First-principles data

At the r²SCAN level, BaIn2OSc2 (space group P4/mmm) shows a magnetization M of 0.0 Bohr magnetons per atom.
According to r²SCAN, CuHNi (space group P4/nmm) has a magnetization M of 0.0 Bohr magnetons per atom.
According to r²SCAN, Ru3SiZn2 (space group P-3m1) has a magnetization M of 0.2 Bohr magnetons per atom.
According to r2SCAN+rVV10, GaTi4Se8Cl3 (space group P3m1) has a magnetization M of 0.0 Bohr magnetons per atom.
According to PBEsol, molybdenum monocarbide (MoC) (space group Immm) has a magnetization M of 0.0 Bohr magnetons per atom.
At the PBEsol level, As2BaO8Zn2 (space group R-3) shows a magnetization M of 0.0 Bohr magnetons per atom.
At the r²SCAN level, Ni3Pt2 (space group P-1) shows a magnetization M of 0.6 Bohr magnetons per atom.
At the r²SCAN level, AsCdInTe (space group Pmn21) shows a magnetization M of 0.0 Bohr magnetons per atom.
According to r²SCAN, Ca6O8Ru (space group Fm-3m) has a magnetization M of 0.0 Bohr magnetons per atom.
At the r²SCAN level, MoTc2V6 (space group P-3m1) shows a magnetization M of 0.0 Bohr magnetons per atom.
According to r²SCAN, Ag12Au21PdPt2 (space group P-3m1) has a magnetization M of 0.0 Bohr magnetons per atom.
According to r²SCAN, Mg7Ru2O9 (space group P-31m) has a magnetization M of 0.0 Bohr magnetons per atom.